1. orthorhombic VMo2TaS8 (space group Pmm2, no. 25): r2SCAN+D3(BJ) maximum first-shell V–neighbour separation r_max 2.375 Å
2. triclinic copper metavanadate (space group P-1, no. 2), uniaxial strain ε = -1% along [001]: HSE06 maximum first-shell V–neighbour separation r_max 1.967 Å, mean transverse normal strain 0.148 %
3. orthorhombic vanadium disilicide (space group Fddd, no. 70): r2SCAN maximum first-shell V–neighbour separation r_max 2.703 Å
4. orthorhombic Sc3VO4Br4 (space group Fmm2, no. 42), at a pressure of 3 GPa: r2SCAN+D3(BJ) maximum first-shell V–neighbour separation r_max 2.127 Å, volumetric change -6.567 %
5. orthorhombic VRh (space group Cmmm, no. 65), (100) biaxial strain, ε = +4.5%: r2SCAN maximum first-shell V–neighbour separation r_max 2.913 Å, strain perpendicular to the (100) plane -3.724 %
6. MoPt2-type VPt2 (space group Immm, no. 71): r2SCAN maximum first-shell V–neighbour separation r_max 2.842 Å
7. CrVO4-type indium vanadate, uniaxial strain ε = +1.6% along [100]: r2SCAN maximum first-shell V–neighbour separation r_max 1.779 Å, mean transverse normal strain -0.705 %
8. orthorhombic VClBr3 (space group Pmn2_1, no. 31), at a pressure of 3 GPa: r2SCAN+D3(BJ) maximum first-shell V–neighbour separation r_max 2.266 Å, volumetric change -17.73 %